{"compound": "bare (10-10) β-Si3N4", "system": "surface N atom (bonded to 3 Si, and to Al of the adsorbate; 0.1 Å below the adsorbate-free surface's top heavy atom) beside reacted AlMe3 (split into CH3Al (on N) and 2 × CH3 (on Si)), surface coverage 0.76 nm⁻²", "method": "r2SCAN on r2SCAN+rVV10 geometries", "remark": "other products may be lower", "initial-state Bader charge of N (no core hole) [e]": -2.34, "Bader atomic charge q(N) in the core-hole final state, hole charge counted [e]": -1.75}
{"compound": "wurtzite GaN", "system": "Be interstitial neighboring substitutional Mg on the Ga site, q = +1", "method": "r2SCAN", "avg. Bader charge (2 N sites, 1.5 Å from defect center) [e]": -1.93, "net Bader charge of one nitrogen atom located 2.6 Å from the centre of the defect [e]": -1.74, "net Bader charge of one nitrogen atom located 2.7 Å from the centre of the defect [e]": -1.84, "avg. Bader charge (4 Ga sites, 2.8 Å from defect center) [e]": 1.58, "net Bader charge of one nitrogen atom located 2.8 Å from the centre of the defect [e]": -1.74, "net Bader charge of one nitrogen atom located 3.0 Å from the centre of the defect [e]": -1.61}
{"compound": "(10-10) surface of AlN with one OH group bound to each outermost aluminum atom and one hydrogen atom to each outermost nitrogen atom", "system": "N atom (in C6H18N3Ti; bonded to 2 C and Ti; one of 3 alike) of the adsorbed product of the step O-H* + Ti(NMe2)4 → O-Ti(NMe2)3* + HNMe2, surface coverage 1.08 nm⁻²", "method": "r2SCAN on r2SCAN+rVV10 geometries", "remark": "the surface is metastable, as it has a lower form; the product may have lower forms", "initial-state Bader charge of N (no core hole) [e]": -1.28, "Bader atomic charge q(N) in the core-hole final state, hole charge counted [e]": -1.19, "increase in the adsorbate's Bader electron population with the core hole (an overestimate of the charge transfer)": 0.15, "max–min spread in initial-state N 1s chemical shifts among like atoms [eV]": 0.19}
{"compound": "c-BN", "system": "substitutional Be on the B site, q = -1", "method": "r2SCAN", "avg. Bader charge (3 N sites, 1.6 Å from defect center) [e]": -2.25, "net Bader charge of one nitrogen atom located 1.7 Å from the centre of the defect [e]": -2.25, "avg. Bader charge (11 B sites, 2.5 Å from defect center) [e]": 2.20}
{"compound": "hydroxylated monoclinic HfO2(-111), with 2.3 terminal OH and 2.3 bridging OH per nm²", "system": "N atom (in C16H41HfN4; bonded to 2 C and Hf; one of 3 alike) of reacted Hf(NEt2)4 (turned into C16H41HfN4 (with H from the slab, on O)), coverage 0.57 per nm²", "method": "r2SCAN on r2SCAN+rVV10 geometries", "remark": "other products may be lower", "initial-state Bader charge of N (no core hole) [e]": -1.30, "Bader atomic charge q(N) in the core-hole final state, hole charge counted [e]": -1.20, "increase in the adsorbate's Bader electron population with the core hole (an overestimate of the charge transfer)": 0.13, "max–min spread in initial-state N 1s chemical shifts among like atoms [eV]": 0.18}